Simulation summary

4H-SiC, Cl–Sc complex (Cl_C–Sc_Si), 4H polytype, charge -1, spin 1/2, on the hexagonal site of C and the quasi-cubic site of Si, about C1 symmetry, nucleus: Si with 4 C at 1.88 to 1.89 Å and 1 Si at 2.63 Å, 2.63 Å from the atom with the most spin by r²SCAN on HSE06 geometries (remark: rough, as it's sensitive to the k-mesh; the isotropic part lacks core polarization) -> A_iso(²⁹Si) -39.0 MHz, b(²⁹Si) (A∥ = a + 2b) -1.41 MHz
Si-I, Ga–Co complex (Ga_Si–Co_i), charge 0, spin 1, about C3v symmetry, nucleus: Si with 4 Si at 2.35 to 2.36 Å, 4.49 Å from the atom with the most spin, mean of 6 alike by PBEsol on HSE06 geometries (remark: the isotropic part lacks core polarization) -> A_iso(²⁹Si) -5.17 MHz, b(²⁹Si) (A∥ = a + 2b) -1.12 MHz